Calculated properties

With GGA-PBEsol, we obtain for MoIr5Pt3 (R-3m) a density of 20.96 g/cm³, an energy above competing phases of 29 meV/atom and a states at Fermi level of 0.99 per eV per atom.
With r2SCAN+U+rVV10, we obtain for TlCu(SO4)(OH) (P21/m) a density of 5.62 g/cm³ and an energy above competing phases of -8 meV/atom.
With rev-vdW-DF2, we obtain for PdTe2 (P-3m1) a density of 8.10 g/cm³, an energy above competing phases of -48 meV/atom and a states at Fermi level of 0.50 per eV per atom. Experiment gives PdTe2 (P-3m1) a density of 8.3 g/cm³ (Cd(OH)2 (C6) type, single crystal, X-ray density).
With r2SCAN+rVV10, we obtain for Rh2In3 (I4/mmm) a density of 10.38 g/cm³, a cohesive energy of 4.27 eV/atom and a states at Fermi level of 0.527 per eV per atom.
With r2SCAN+rVV10, we obtain for Sr5NiBi2 (Pbam) a density of 5.41 g/cm³, an energy above competing phases of 86 meV/atom, a cohesive energy of 3.12 eV/atom and a states at Fermi level of 0.18 per eV per atom.
With r²SCAN, we obtain for In<sub>3</sub>(PO<sub>4</sub>)<sub>2</sub> (I-43d) a density of 5.10 g/cm³, an energy above competing phases of -6 meV/atom and a cohesive energy of 4.91 eV/atom. As measured, In3(PO4)2 (cubic) has a density of 5.12 g/cm³ (calculated from X-ray cell).
With r2SCAN+D4, we obtain for (H<sub>3</sub>O)UO<sub>2</sub>(HSeO<sub>3</sub>)(SeO<sub>4</sub>) (P2<sub>1</sub>/c) a density of 4.32 g/cm³ and an energy above competing phases of 4 meV/atom.
With r2SCAN+rVV10, we obtain for Pb<sub>2</sub>PdMoO<sub>6</sub> (P2<sub>1</sub>/m) a density of 7.39 g/cm³, an energy above competing phases of 118 meV/atom and a cohesive energy of 4.84 eV/atom.
With r²SCAN, we obtain for Li2NiZnSb2 (F-43m) a density of 5.73 g/cm³, an energy above competing phases of 74 meV/atom, a cohesive energy of 2.79 eV/atom and a states at Fermi level of 0.41 per eV per atom.
With r²SCAN, we obtain for Zr<sub>3</sub>Ge<sub>2</sub>N<sub>2</sub> (R-3m) a density of 7.00 g/cm³, an energy above competing phases of 221 meV/atom, a cohesive energy of 6.08 eV/atom and a states at Fermi level of 0.24 per eV per atom.
With r²SCAN, we obtain for Y<sub>10</sub>Pt<sub>5</sub>Bi (P4/nbm) a density of 8.53 g/cm³, an energy above competing phases of 28 meV/atom, a cohesive energy of 5.52 eV/atom and a states at Fermi level of 0.88 per eV per atom.
Calculations on Ga<sub>16</sub>Al<sub>15</sub>Ge<sub>2</sub>As<sub>31</sub> (R3m) with r2SCANh yield a density of 4.54 g/cm³.
With r²SCAN, we obtain for Ni<sub>4</sub>Zn<sub>3</sub>Ge (C2/m) a density of 8.91 g/cm³, an energy above competing phases of 17 meV/atom, a cohesive energy of 3.60 eV/atom and a states at Fermi level of 0.57 per eV per atom.
Calculations on Na<sub>8</sub>Al<sub>6</sub>H<sub>2</sub>Si<sub>6</sub>O<sub>27</sub> (P1) with r²SCAN yield a density of 2.36 g/cm³ and a cohesive energy of 5.56 eV/atom.
Calculations on Cu<sub>2</sub>Cd<sub>2</sub>Zn<sub>5</sub>GeS<sub>10</sub> (C2) with r2SCAN+rVV10 yield a density of 4.46 g/cm³, an energy above competing phases of 11 meV/atom and a cohesive energy of 3.47 eV/atom.
With r²SCAN, we obtain for ThMn<sub>26</sub>Co<sub>27</sub> (Pm-3m) a density of 8.45 g/cm³, an energy above competing phases of 75 meV/atom, a cohesive energy of 4.14 eV/atom and a states at Fermi level of 0.70 per eV per atom.
With r²SCAN, we obtain for Tl<sub>2</sub>OsO<sub>5</sub> (P2<sub>1</sub>/c) a density of 8.30 g/cm³, an energy above competing phases of 32 meV/atom and a cohesive energy of 4.30 eV/atom.
Calculations on Ta<sub>4</sub>W<sub>5</sub>Re<sub>3</sub>C<sub>8</sub>N<sub>4</sub> (Imm2) with r²SCAN yield a density of 15.63 g/cm³, an energy above competing phases of 82 meV/atom, a cohesive energy of 7.73 eV/atom and a states at Fermi level of 0.23 per eV per atom.
With r²SCAN, we obtain for KBa<sub>2</sub>NbO<sub>4</sub>(O<sub>2</sub>) (Pnma) a density of 4.38 g/cm³, an energy above competing phases of 52 meV/atom and a cohesive energy of 5.43 eV/atom.
Calculations on BaPd<sub>3</sub>O<sub>7</sub> (R-3) with r2SCAN+rVV10 yield a density of 5.77 g/cm³, an energy above competing phases of 53 meV/atom and a cohesive energy of 4.24 eV/atom.
Calculations on Ti2SnN (Cmcm) with r²SCAN yield a density of 5.86 g/cm³, a cohesive energy of 5.42 eV/atom and a states at Fermi level of 0.703 per eV per atom.
With r2SCAN+D4, we obtain for GeH<sub>2</sub>TeO<sub>6</sub> (P1) a density of 4.83 g/cm³ and an energy above competing phases of 72 meV/atom.
With r2SCAN+rVV10, we obtain for Bi<sub>3</sub>InTe<sub>6</sub> (R3m) a density of 7.35 g/cm³, an energy above competing phases of 11 meV/atom and a cohesive energy of 2.83 eV/atom.
With r²SCAN, we obtain for Sc<sub>2</sub>Ti<sub>11</sub>Mo<sub>8</sub>Pt<sub>3</sub>B<sub>24</sub> (Pmmm) a density of 7.39 g/cm³, an energy above competing phases of 26 meV/atom, a cohesive energy of 6.56 eV/atom and a states at Fermi level of 0.31 per eV per atom.